[r2SCAN+U+rVV10] sodium molybdenum chloride NaMo₆Cl₁₃ [#2], (001)-oriented surface, outermost layer Cl, subsurface Cl and Cl, from the bulk band edges: ionization potential = 7.00 eV
[DFT-HSE06] Tb3WO6(BO3) [P63], (11-20) surface, ending in Tb over TbO2, from the bulk band edges (remark: 4f levels left out): ionization potential = 6.54 eV